First-principles data

K2YAcSe4 (P2/m) by r2SCAN+rVV10 -> Se 4p PDOS per atom integrated over occupied states 4.9, band center ε_4p − E$_{VBM}$ of occupied Se states -1.23 eV
BaNi$_2$Ge$_2$ (Pnma) by r²SCAN -> Ba 5p PDOS per atom integrated over occupied states 6.0, mean energy of the filled barium 5p states measured from the Fermi level -13.84 eV, Ni 3d PDOS per atom integrated over occupied states 8.9, mean energy of the filled nickel 3d states measured from the Fermi level -2.16 eV, Ge 4s PDOS per atom integrated over occupied states 1.6, mean energy of the filled germanium 4s states measured from the Fermi level -8.82 eV
Zr$_2$Ni$_9$Zn (P4/mmm) by r²SCAN -> Zr 4d PDOS per atom integrated over occupied states 3.3, mean energy of the filled zirconium 4d states measured from the Fermi level -3.06 eV, Ni 3d PDOS per atom integrated over occupied states 8.9, mean energy of the filled nickel 3d states measured from the Fermi level -1.92 eV, Zn 3d PDOS per atom integrated over occupied states 10, mean energy of the filled zinc 3d states measured from the Fermi level -7.17 eV
Rb$_3$AgS$_2$ (Ibam) by r2SCAN+rVV10 -> Rb 4p PDOS per atom integrated over occupied states 6.0, band center ε_4p − E$_{VBM}$ of occupied Rb states -10.75 eV, Ag 4d PDOS per atom integrated over occupied states 9.8, band center ε_4d − E$_{VBM}$ of occupied Ag states -3.04 eV, S 3p PDOS per atom integrated over occupied states 5.3, band center ε_3p − E$_{VBM}$ of occupied S states -0.90 eV
Sc$_3$MoAl$_8$ (R3m) by r²SCAN -> Sc 3d PDOS per atom integrated over occupied states 1.9, mean energy of the filled scandium 3d states measured from the Fermi level -1.70 eV, Mo 4d PDOS per atom integrated over occupied states 5.5, mean energy of the filled molybdenum 4d states measured from the Fermi level -1.78 eV, Al 3p PDOS per atom integrated over occupied states 2.3, mean energy of the filled aluminum 3p states measured from the Fermi level -3.86 eV
PdGe$_3$Te$_4$ (Imm2) by r2SCAN+rVV10 -> Pd 4d PDOS per atom integrated over occupied states 9.3, mean energy of the filled palladium 4d states measured from the Fermi level -2.79 eV, Ge 4s PDOS per atom integrated over occupied states 1.8, mean energy of the filled germanium 4s states measured from the Fermi level -7.71 eV, Ge 4p PDOS per atom integrated over occupied states 2.3, Te 5s PDOS per atom integrated over occupied states 1.8
Zr$_3$Ir$_2$PdIn$_2$Al (Amm2) by r²SCAN -> In 5s PDOS per atom integrated over occupied states 1.1, mean energy of the filled indium 5s states measured from the Fermi level -6.28 eV, In 5p PDOS per atom integrated over occupied states 2.4, mean energy of the filled indium 5p states measured from the Fermi level -2.87 eV, Al 3p PDOS per atom integrated over occupied states 2.3, mean energy of the filled aluminum 3p states measured from the Fermi level -3.08 eV
NiH3IO6·6H2O (Pc) by r2SCAN+rVV10 -> O 2p PDOS per atom integrated over occupied states 5.0, band center ε_2p − E$_{VBM}$ of occupied O states -4.19 eV
Sr2ZnSnO5 (Cmc21) by r²SCAN -> O 2p PDOS per atom integrated over occupied states 5.2, band center ε_2p − E$_{VBM}$ of occupied O states -1.93 eV
W2NbMnLi4O12 (#1) by r2SCAN+U -> O 2p PDOS per atom integrated over occupied states 5.0, band center ε_2p − E$_{VBM}$ of occupied O states -3.32 eV
Ca$_3$Ga$_3$SbSi$_2$O$_{14}$ (P321) by r²SCAN -> Ga 4s PDOS per atom integrated over occupied states 0.5, band center ε_4s − E$_{VBM}$ of occupied Ga states -5.53 eV, Ga 4p PDOS per atom integrated over occupied states 0.8, band center ε_4p − E$_{VBM}$ of occupied Ga states -3.33 eV, Sb 5s PDOS per atom integrated over occupied states 0.7, band center ε_5s − E$_{VBM}$ of occupied Sb states -7.36 eV
Y$_2$CoAuAl$_4$ (Amm2) by r²SCAN -> Y 4d PDOS per atom integrated over occupied states 2.1, mean energy of the filled yttrium 4d states measured from the Fermi level -2.20 eV, Co 3d PDOS per atom integrated over occupied states 8.0, mean energy of the filled cobalt 3d states measured from the Fermi level -1.38 eV, Au 5d PDOS per atom integrated over occupied states 9.5, mean energy of the filled gold 5d states measured from the Fermi level -6.09 eV
Ba$_2$CaAg$_3$Bi$_4$ (P-4m2) by r2SCAN+rVV10 -> Bi 6p PDOS per atom integrated over occupied states 4.2, mean energy of the filled bismuth 6p states measured from the Fermi level -2.38 eV
ZrTiS$_4$ (P-3m1) by r2SCAN+rVV10 -> Zr 4d PDOS per atom integrated over occupied states 2.7, Ti 3d PDOS per atom integrated over occupied states 2.5, S 3p PDOS per atom integrated over occupied states 4.6, band center ε_3p − E$_{VBM}$ of occupied S states -2.68 eV
C$_{12}$H$_8$O$_{14}$Sr$_2$ (P-1) by r2SCAN+rVV10 -> H 1s PDOS per atom integrated over occupied states 0.4, band center ε_1s − E$_{VBM}$ of occupied H states -6.58 eV, C 2p PDOS per atom integrated over occupied states 2.2, band center ε_2p − E$_{VBM}$ of occupied C states -5.31 eV, O 2p PDOS per atom integrated over occupied states 4.8, band center ε_2p − E$_{VBM}$ of occupied O states -3.37 eV
Sr$_6$Bi$_2$Ga$_{12}$O$_{27}$ (R3) by r²SCAN -> Bi 6s PDOS per atom integrated over occupied states 1.7, band center ε_6s − E$_{VBM}$ of occupied Bi states -8.09 eV, Bi 6p PDOS per atom integrated over occupied states 1.4, band center ε_6p − E$_{VBM}$ of occupied Bi states -2.73 eV, Ga 4s PDOS per atom integrated over occupied states 0.5, band center ε_4s − E$_{VBM}$ of occupied Ga states -5.48 eV
cubic perovskite BaPaO$_3$ by r²SCAN -> O 2p PDOS per atom integrated over occupied states 4.8, band center ε_2p − E$_{VBM}$ of occupied O states -5.70 eV
Sr$_2$PtAs$_2$ (C2/m) by r2SCAN+rVV10 -> Pt 5d PDOS per atom integrated over occupied states 9.1, mean energy of the filled platinum 5d states measured from the Fermi level -3.28 eV, As 4s PDOS per atom integrated over occupied states 1.7, mean energy of the filled arsenic 4s states measured from the Fermi level -10.71 eV, As 4p PDOS per atom integrated over occupied states 4.3, mean energy of the filled arsenic 4p states measured from the Fermi level -2.54 eV
La$_6$ScZn$_5$ (Cmmm) by r²SCAN -> La 5d PDOS per atom integrated over occupied states 2.7, mean energy of the filled lanthanum 5d states measured from the Fermi level -1.48 eV, La 4f PDOS per atom integrated over occupied states 0.1, mean energy of the filled lanthanum 4f states measured from the Fermi level -0.89 eV, Sc 3d PDOS per atom integrated over occupied states 1.6, mean energy of the filled scandium 3d states measured from the Fermi level -0.91 eV
Y$_2$Fe$_7$B$_3$ (P6/mmm) by r²SCAN -> Y 4d PDOS per atom integrated over occupied states 2.2, mean energy of the filled yttrium 4d states measured from the Fermi level -2.55 eV, Fe 3d PDOS per atom integrated over occupied states 6.7, mean energy of the filled iron 3d states measured from the Fermi level -2.63 eV, B 2p PDOS per atom integrated over occupied states 2.8, mean energy of the filled boron 2p states measured from the Fermi level -3.62 eV
KBaVCl6 (P-31c) by r2SCAN+U+rVV10 -> K 3p PDOS per atom integrated over occupied states 6.0, band center ε_3p − E$_{VBM}$ of occupied K states -12.03 eV, Ba 5p PDOS per atom integrated over occupied states 6.0, band center ε_5p − E$_{VBM}$ of occupied Ba states -11.42 eV, V 3d PDOS per atom integrated over occupied states 3.4, band center ε_3d − E$_{VBM}$ of occupied V states -1.77 eV
C$_{14}$H$_{17}$N$_5$ (P-1) by r2SCAN+rVV10 -> C 2p PDOS per atom integrated over occupied states 2.8, band center ε_2p − E$_{VBM}$ of occupied C states -5.62 eV, H 1s PDOS per atom integrated over occupied states 0.6, band center ε_1s − E$_{VBM}$ of occupied H states -6.12 eV, N 2p PDOS per atom integrated over occupied states 3.6, band center ε_2p − E$_{VBM}$ of occupied N states -4.88 eV
Bi$_2$CoO$_6$ (P321) by r2SCAN+U -> Bi 6s PDOS per atom integrated over occupied states 1.3, mean energy of the filled bismuth 6s states measured from the Fermi level -9.45 eV, Bi 6p PDOS per atom integrated over occupied states 1.1, mean energy of the filled bismuth 6p states measured from the Fermi level -5.09 eV, Co 3d PDOS per atom integrated over occupied states 7.1, mean energy of the filled cobalt 3d states measured from the Fermi level -2.96 eV
CuHBS$_3$O$_{12}$ (P-1) by r2SCAN+U -> Cu 3d PDOS per atom integrated over occupied states 9.1, band center ε_3d − E$_{VBM}$ of occupied Cu states -3.11 eV, H 1s PDOS per atom integrated over occupied states 0.4, band center ε_1s − E$_{VBM}$ of occupied H states -8.62 eV, B 2p PDOS per atom integrated over occupied states 1.1, band center ε_2p − E$_{VBM}$ of occupied B states -7.92 eV
Tl3CeCl7 (Cm) by r2SCAN+rVV10 -> Tl 6s PDOS per atom integrated over occupied states 1.9, band center ε_6s − E$_{VBM}$ of occupied Tl states -2.88 eV, Tl 6p PDOS per atom integrated over occupied states 0.7, Ce 5d PDOS per atom integrated over occupied states 1.9, Ce 4f PDOS per atom integrated over occupied states 1.0, band center ε_4f − E$_{VBM}$ of occupied Ce states -1.25 eV
Ge2VF8 (P-1) by r2SCAN+U+rVV10 -> Ge 4s PDOS per atom integrated over occupied states 1.7, band center ε_4s − E$_{VBM}$ of occupied Ge states -3.66 eV, Ge 4p PDOS per atom integrated over occupied states 0.9, band center ε_4p − E$_{VBM}$ of occupied Ge states -3.40 eV, V 3d PDOS per atom integrated over occupied states 2.7, band center ε_3d − E$_{VBM}$ of occupied V states -4.01 eV
MgGa2H2F6 (P-3m1) by r2SCAN+rVV10 -> Ga 4s PDOS per atom integrated over occupied states 0.7, band center ε_4s − E$_{VBM}$ of occupied Ga states -3.78 eV, Ga 4p PDOS per atom integrated over occupied states 0.8, band center ε_4p − E$_{VBM}$ of occupied Ga states -2.19 eV, H 1s PDOS per atom integrated over occupied states 1.1, band center ε_1s − E$_{VBM}$ of occupied H states -0.78 eV
Ba$_2$Cu$_2$RhF$_{12}$ (P-1) by r2SCAN+U -> Ba 5p PDOS per atom integrated over occupied states 6.0, band center ε_5p − E$_{VBM}$ of occupied Ba states -9.83 eV, Cu 3d PDOS per atom integrated over occupied states 9.1, band center ε_3d − E$_{VBM}$ of occupied Cu states -2.90 eV, Rh 4d PDOS per atom integrated over occupied states 6.7, band center ε_4d − E$_{VBM}$ of occupied Rh states -3.07 eV
Cu$_2$O(SeO$_4$) (C2/c) by r2SCAN+U -> Cu 3d PDOS per atom integrated over occupied states 9.2, band center ε_3d − E$_{VBM}$ of occupied Cu states -3.24 eV, Se 4p PDOS per atom integrated over occupied states 1.4, band center ε_4p − E$_{VBM}$ of occupied Se states -6.69 eV, O 2p PDOS per atom integrated over occupied states 5.0, band center ε_2p − E$_{VBM}$ of occupied O states -3.38 eV
TaNb5Mo4 (P4/mmm) by r²SCAN -> Ta 5d PDOS per atom integrated over occupied states 3.9, mean energy of the filled tantalum 5d states measured from the Fermi level -1.72 eV, Nb 4d PDOS per atom integrated over occupied states 4.2, mean energy of the filled niobium 4d states measured from the Fermi level -2.00 eV, Mo 4d PDOS per atom integrated over occupied states 5.3, mean energy of the filled molybdenum 4d states measured from the Fermi level -1.95 eV
MgTa$_4$Se$_8$ (C2/m) by r²SCAN -> Ta 5d PDOS per atom integrated over occupied states 3.9, band center ε_5d − E$_{VBM}$ of occupied Ta states -2.85 eV, Se 4p PDOS per atom integrated over occupied states 4.5, band center ε_4p − E$_{VBM}$ of occupied Se states -3.31 eV
K$_3$GdF$_6$ (P2$_1$/c) by r²SCAN -> F 2p PDOS per atom integrated over occupied states 5.7, band center ε_2p − E$_{VBM}$ of occupied F states -1.42 eV